Crystal	Symmetry	Method	ΔE_mix vs. P6̄m2 LuHf₂Zr and P6̄m2 YHf₂Zr [meV atom⁻¹]
Hf4 Lu1 Y1 Zr2	No. 25	MACE-MPA-0 (machine-learned potential)	0.845